First-principles data

We ran r2SCAN on an O atom (bonded to 1 In, 1 Ga and 2 Zn; 3.96 Å from the defect) at an O vacancy (charge 0; the missing O was bonded to 2 In, 1 Ga and 1 Zn; nearest metals Zn at 1.8 Å, Ga at 1.9 Å, In at 2.6 Å, In at 2.6 Å and Ga at 3.3 Å) in amorphous InGaZnO4 of low density (4.75 g/cm³) (remark: not checked against measurements; a learned potential made the glass; with the core hole its sign may differ) and found that its O 1s binding energy shift in the initial-state approximation, relative to the O mean in the pristine film is 0.04 eV and its O 1s binding energy shift in the initial-state approximation, relative to the same atom without the defect is 0.01 eV. When the reaction O-Mo(NtBu)2(NMe2)* + H2O → O-Mo(NtBu)(NHtBu)(NMe2)(OH)* (addition across a double bond; following O-H* + Mo(NtBu)2(NMe2)2 → O-Mo(NtBu)2(NMe2)* + HNMe2; the grafted Mo is bonded to one O of the surface) on α-cristobalite SiO2(101) with 4.9 single silanols per nm² (1.63 nm² cell) is calculated with HSE06-D3(BJ)//r²SCAN+rVV10 (remark: not checked against measurements), the adsorption energy of the reactant before it reacts (negative values mean binding) is -0.17 eV, the E(product) − E(separated reactants) is 0.27 eV and the reaction energy for the lowest-energy site found, from separated reactants to product is -0.18 eV.